Simulation summary

According to r2SCAN, Ti4V2In3C3 (space group C2/c) has a mean Bader basin volume V_Bader of Ti of 10.0 Å3, a mean Bader basin volume V_Bader of V of 10.6 Å3, a mean Bader basin volume V_Bader of In of 24.3 Å3 and a mean Bader basin volume V_Bader of C of 12.8 Å3.

According to r2SCAN, Ag3SnI2F6 (space group C2/m) has a mean Bader basin volume V_Bader of Ag of 19.9 Å3, a mean Bader basin volume V_Bader of Sn of 9.5 Å3, a mean Bader basin volume V_Bader of I of 35.9 Å3 and a mean Bader basin volume V_Bader of F of 15.7 Å3.

According to r2SCAN+rVV10, AlGeTe (space group R-3m) has a mean Bader basin volume V_Bader of Al of 9.2 Å3, a mean Bader basin volume V_Bader of Ge of 27.9 Å3 and a mean Bader basin volume V_Bader of Te of 47.2 Å3.

According to r2SCAN+rVV10, the Li-Eu-Bi compound Li4Eu3Bi4 (space group No. 71) has a mean Bader basin volume V_Bader of Li of 3.9 Å3, a mean Bader basin volume V_Bader of Eu of 23.0 Å3 and a mean Bader basin volume V_Bader of Bi of 50.0 Å3.

At the r2SCAN level, Cr2Mn5N2 (chromium manganese nitride) (space group No. 12) shows a mean Bader basin volume V_Bader of Cr of 13.7 Å3, a mean Bader basin volume V_Bader of Mn of 12.6 Å3 and a mean Bader basin volume V_Bader of N of 10.1 Å3.

At the r2SCAN level, Ba2NiPo3O12 (space group No. 166) shows a mean Bader basin volume V_Bader of Ba of 29.3 Å3, a mean Bader basin volume V_Bader of Ni of 7.3 Å3, a mean Bader basin volume V_Bader of Po of 12.8 Å3 and a mean Bader basin volume V_Bader of O of 15.2 Å3.

At the r2SCAN+rVV10 level, C15H12N4S (space group No. 2) shows a mean Bader basin volume V_Bader of C of 10.2 Å3, a mean Bader basin volume V_Bader of H of 6.2 Å3, a mean Bader basin volume V_Bader of N of 16.1 Å3 and a mean Bader basin volume V_Bader of S of 34.0 Å3.

At the r2SCAN+rVV10 level, Ba2InGa2Sb4 (barium indium gallium antimonide) (space group No. 12) shows a mean Bader basin volume V_Bader of Ba of 28.5 Å3, a mean Bader basin volume V_Bader of In of 24.8 Å3, a mean Bader basin volume V_Bader of Ga of 20.6 Å3 and a mean Bader basin volume V_Bader of Sb of 38.2 Å3.

According to r2SCAN, La2Pd4AuSi3 (lanthanum palladium gold silicide) (space group No. 115) has a mean Bader basin volume V_Bader of La of 20.9 Å3, a mean Bader basin volume V_Bader of Pd of 20.1 Å3, a mean Bader basin volume V_Bader of Au of 21.0 Å3 and a mean Bader basin volume V_Bader of Si of 15.9 Å3.

At the r2SCAN level, Na5VO4F2 (space group No. 38) shows a mean Bader basin volume V_Bader of Na of 8.6 Å3, a mean Bader basin volume V_Bader of V of 7.6 Å3, a mean Bader basin volume V_Bader of O of 18.9 Å3 and a mean Bader basin volume V_Bader of F of 18.1 Å3.

According to r2SCAN, the Mn-Ru compound MnRu3 (space group No. 59) has a mean Bader basin volume V_Bader of Mn of 9.9 Å3 and a mean Bader basin volume V_Bader of Ru of 14.6 Å3.

At the r2SCAN+rVV10 level, Ag3As11 (silver arsenide) (space group No. 8) shows a mean Bader basin volume V_Bader of Ag of 23.6 Å3 and a mean Bader basin volume V_Bader of As of 24.6 Å3.